Computed values

| compound | symmetry | case | functional | mean distance to the nearest neighbour [Å] | distance between the film's outermost nuclei [Å] | shortest distance between two atoms [Å] |
|---|---|---|---|---|---|---|
| tetragonal LaNbO4(001) surface | I41/a | film 8.8 angstroms in thickness | DFT (PBE) | 1.962 | 7.630 | 1.832 |
| NbPt2 | Immm | (010) surface, 7.9 Å film | DFT (PBEsol) | 2.733 | 5.915 | 2.701 |
| trigonal Fe2Ni(10-11) surface | P-3m1 | film 4.0 angstroms in thickness | DFT (PBEsol) | 2.358 | 1.936 | 2.358 |
| CoAg | P-6m2 | (11-20) surface, 8.1 Å film | DFT (PBE) | 2.479 | 7.263 | 2.237 |